DFT results

Formula  Space group  System  Method  ΔH_sol(Al) [eV]  Al solution enthalpy at saturation [eV]  Relaxation volume of the Al solute [Å3]
TiFeGe2  Pbam  dilute Al solute  DFT (r2SCAN)  -0.56  -0.28  -0.7